Computed values

Within HSE06, bromine replacing magnesium in MgC₂ [P4₂/mnm] (1 in 16) (remark: doubtful: the cell's symmetry or starting geometry may have kept it from a lower structure) is found to have a mean distance from the doped site to its 2 nearest neighbours of 2.097 Å. Within PBEsol, La₃Cu [Imm2] is found to have a bulk modulus of 37 GPa. A sheet of PbGe₂Br₆ [C2/m] (3 layers) was studied in HSE06, where its ionization energy equals 7.1 eV. A neutral Rh-on-Al antisite (next to 5 Al) in BaRhAl6 [P4/mmm] (32-atom cell) was studied in r2SCAN, where its mean outward shift of the defect site's first shell of neighbours equals -0.134 Å and its largest shift of a host atom equals 0.159 Å. Within HSE06, Hg substituting for Cd in double perovskite Ba2CdWO6 [Fm-3m] (1 in 4) is found to have a substitution energy of 2.4 eV. Within HSE06, boron replacing carbon (site 2 of 2) in TiMoC [R3m] (1 in 8) is found to have a density of states within about 0.4 eV of the Fermi level of 0.516 states/eV per atom. Within SOGGA11, ruthenium replacing tantalum (site 1 of 3) in Ta₃Nb₂C₂N₃ [P3m1] (1 in 12) is found to have a density of states within about 0.4 eV of the Fermi level of 0.341 states/eV per atom. Nickel replacing chromium in EuCr₂As₂ [Immm] (1 in 16) was studied in PET-OMat-S (machine-learned potential), where its substitution energy equals -0.8 eV. Mercury replacing aluminum (site 6 of 6) in CoCu₃Al₆ [P3m1] (1 in 18) was studied in r2SCAN (remark: doubtful), where its substitution energy equals 1.1 eV. Within r2SCAN, a neutral calcium antisite on the aluminum site in Ca₅Mg₄Al [P4/mmm] (40-atom cell) is found to have a density of states within about 0.4 eV of the Fermi level of 0.715 states/eV per atom. The (001) facet of Pt₂Pd₈Sn [C2/m] (5.9 Å film) was studied in r2SCAN+rVV10, where its work function equals 5.0 eV. Within r2SCAN, the (100) surface of HfAu4Ga [Cmmm] (7.3 Å film) is found to have a work function of 4.8 eV. Au₄GaSnSb₂ [I4/mmm] was studied in LDA, where its density of states within about 0.4 eV of the Fermi level equals 0.450 states/eV per atom. Ni₄Co₃In₃ [P2/m] was studied in r2SCAN, where its net magnetic moment equals 0.7 μB/atom. In substituting for Mg in Mg2YPt9 [P4/mmm] (1 in 4) was studied in TM (remark: doubtful: it includes the strain energy of another functional's geometry), where its substitution energy equals 0.4 eV. Nb₂Co₂In [P4/mbm] was studied in PET-OMat-S (machine-learned potential), where its lowest optical phonon at the zone centre (negative if imaginary) equals 92.93 cm⁻¹. Within PBEsol+DMFT, bismuth replacing antimony in La₃Co₃Sb [P6₃/m] (1 in 4) is found to have a largest lasting moment of a d shell in the paramagnet of 0.629 μB and a largest instantaneous moment of a d shell of 1.553 μB. Within r2SCAN, the (001) facet of Ca₃CrN₃ [Cmcm] (5.0 Å film) is found to have a largest spin moment on one atom of 0.132 μB. Cs₂TiF₄Cl₂ [C2/m] was studied in PBEsol, where its lattice constant a equals 11.25 Å, its lattice constant b equals 6.851 Å, its lattice constant c equals 7.158 Å, its density equals 3.209 g/cm³, its mean distance to the nearest neighbour equals 2.247 Å and its β of the conventional cell equals 120.2 °. Within HSE12s, niobium replacing molybdenum in VMoSb₄ [Cm] (1 in 6) is found to have a density of states within about 0.4 eV of the Fermi level of 0.298 states/eV per atom. Within PBEsol, Sr₄NiPd₃In₄ [Pm] is found to have a density of states within about 0.4 eV of the Fermi level of 0.556 states/eV per atom and an energy of mixing from SrPdIn and SrNiIn in the Pnma structure of 0.790 meV/atom. Within r2SCAN, a neutral Ba-on-Mg antisite in Ba2SrMgO [P4/mmm] (30-atom cell) is found to have a density of states within about 0.4 eV of the Fermi level of 0.761 states/eV per atom. Within HSE06, neutral interstitial carbon in TaRhP [P31m] (27-atom cell) (remark: doubtful: the average over energy may be far from the value at the Fermi level itself, and can even change the other way) is found to have a density of states within about 0.4 eV of the Fermi level of 0.331 states/eV per atom. The (100) facet of Pt₂Cu₅Ge [Pbam] (10.5 Å film) was studied in PET-OMat-S (machine-learned potential), where its surface energy equals 1.6 J/m2. The (100) facet of ordered In₀.₂₅Ga₀.₂₅Al₀.₅P [I4̄2m] (13.9 Å film) was studied in HSE06, where its surface energy equals 1.2 J/m2. Within mBEEF, a neutral Se vacancy (4-fold site) in In2Se5 [I4/m] (28-atom cell, In-rich) (remark: doubtful: it includes the strain energy of another functional's geometry) is found to have a formation energy of 1.2 eV. The (112̄0) facet of Co₃AgCu₂ [P3m1] (7.7 Å film) was studied in optB88-vdW (remark: doubtful: it includes the strain energy of another functional's geometry), where its surface energy equals 1.9 J/m2. Within SevenNet-0 (machine-learned potential), NdBiSbO4I [I4/mmm] is found to have a formation energy of -2.0 eV/atom. Within r2SCAN, Hf substituting for Sn in ilmenite CdSnO3 [R-3] (1 in 8) is found to have a lattice constant a of 5.482 Å, a lattice constant c of 15.01 Å, a mean distance from the doped site to its 6 nearest neighbours of 2.098 Å and a change in volume per atom of 0.171 %. Hf₄NiPtSi₆ [Fmm2] was studied in PBEsol, where its density of states within about 0.4 eV of the Fermi level equals 0.298 states/eV per atom and its energy of mixing from Hf2NiSi3 and Hf2PtSi3 in the Fmmm structure equals 2.044 meV/atom. Within PBEsol, Ba3Zn2NiO6 [C2] is found to have a bulk modulus of 92 GPa. Within HSE06, Nb substituting for Ta (site 3 of 5) in Ta5W2CN6 [P3m1] (20% Nb) is found to have a density of states within about 0.4 eV of the Fermi level of 0.236 states/eV per atom.